{"compound": "CrAl12", "system": "(001)-cut slab, ~8 Å thick", "method": "DFT (PBEsol)", "work function [eV]": 4.07}
{"compound": "SrPdSb", "space_group": "P63/mmc, #194", "system": "neutral boron interstitial defect, 24-atom cell, chemical potentials of the pure elements", "method": "MACE-MPA-0 (machine-learned potential)", "formation enthalpy [eV]": 1.62}
{"compound": "LiIn2BiSeS", "space_group": "Imm2, #44", "method": "DFT (PBEsol)", "Hill-averaged shear modulus GH [GPa]": 13.29, "polycrystalline Young's modulus (Hill) [GPa]": 35.17, "excess enthalpy over a mechanical mixture of I-4m2 LiIn2BiSe2 and I-4m2 LiIn2BiS2 [meV atom⁻¹]": 1.811, "ν (Hill average)": 0.324, "longitudinal sound velocity vl (polycrystalline) [km s⁻¹]": 3.045, "transverse elastic wave velocity in the polycrystal [km s⁻¹]": 1.555}
{"compound": "MnHfF6", "space_group": "R-3", "system": "Lu substituting for Hf, 1 in 4", "method": "r2SCAN meta-GGA", "cell spin magnetic moment [Bohr magnetons]": 19, "largest on-site spin moment [Bohr magnetons]": 4.453}
{"compound": "Ga3Al3As2Sb4", "space_group": "Pmm2, #25", "method": "r2SCAN meta-GGA", "a-axis length [angstrom]": 4.242, "b lattice parameter [angstrom]": 12.74, "unit-cell parameter c [angstrom]": 5.980}
{"compound": "CuMoO4(110)", "space_group": "Cmcm, #63", "system": "14.4 Å thick layer", "method": "HSE06 hybrid DFT", "computed band gap [eV]": 1.94}
{"compound": "Cd5ZnSe5Te", "space_group": "P1, #1", "system": "arsenic on the selenium site (site 2 of 5), on 1 of 10 sublattice sites", "method": "r2SCAN meta-GGA", "ΔE_sub [eV]": 2.12}
{"compound": "Y3CuO", "space_group": "Cmcm", "system": "neutral Cu vacancy, 30-atom cell", "method": "DFT-LDA", "density of states within about 0.4 eV of the Fermi energy [states/eV per atom]": 0.825}